DFT results

Calculations on Re2S3Te (space group P3m1) (on the lattice of W2S3Te) with DFT-LDA yield a net magnetic moment μ of 0.0 μB/atom.
Calculations on PbVO3 (space group Pm-3m) (on the lattice of PbSbO3) with DFT-LDA yield a net magnetic moment μ of 0.2 μB/atom.
With DFT (PBEsol), we obtain for Sr2MnS4 (space group I4/mmm) ((001) plane strained biaxially by +3.6%, remaining dimensions unchanged) a net magnetic moment μ of 0.5 μB/atom.
With DFT-LDA, we obtain for Rb2VPAs (space group Immm) (at a pressure of 1.5 GPa) a net magnetic moment μ of 0.4 μB/atom.
Calculations on CdMnTe2 (space group R3m) with BLYP (remark: not the ground state) yield a net magnetic moment μ of 1.2 μB/atom.
Calculations on Fe4AsPCl2 (space group P4mm) with PBE+D3(BJ) yield a net magnetic moment μ of 1.1 μB/atom.
With r2SCAN meta-GGA, we obtain for TiVO3 (space group R3c) a net magnetic moment μ of 0.6 μB/atom.
With DFT (PBE), we obtain for ordered Zr0.5Ti0.5Cu (space group P4mm) a net magnetic moment μ of 0.3 μB/atom.
With DFT (PBEsol), we obtain for W2Rh3Co3 (space group Amm2) (+3% uniaxial deformation along [001]) a net magnetic moment μ of 0.2 μB/atom.
Calculations on MnNi7O8 (space group Fm-3m) with PBE+U yield a net magnetic moment μ of 0.2 μB/atom.
With AM05, we obtain for gamma-nickel(II) orthosilicate ((111) in-plane biaxial strain of -2.4%) a net magnetic moment μ of 0.6 μB/atom.
Calculations on NiFe2 (space group Fm-3m) with DFT (PBE) yield a net magnetic moment μ of 2.2 μB/atom.